* CuAmOS (space group P4/nmm): HSE06 theoretical smallest direct gap 1.30 eV
* Cu₂Zn (space group Cmmm): r2SCAN shear modulus μ 48.1 GPa, E 130 GPa, transverse contraction ratio 0.35, density 8.81 g/cm³, bulk modulus 143 GPa, universal elastic anisotropy (A_U) 2.9 [observed: Cu2Zn (phase not stated): Young's modulus = 99.665 GPa (transverse vibrations)]